[r2SCAN+rVV10] unsupported (101) slab of rutile TiO2 (space group P42/mnm) containing 6 cation layers, 2×1 slab, coverage of 2 HF per 50 Å² on each face (remark: not checked against measurements): surface stress component parallel to the 9.17 Å lattice vector (positive = tensile) = -0.34 N/m, diagonal component of the surface stress tensor perpendicular to the 9.17 Å lattice vector (tension taken as positive) = 0.01 N/m, magnitude of the surface shear stress along the 9.17 Å cell edge = 0.03 N/m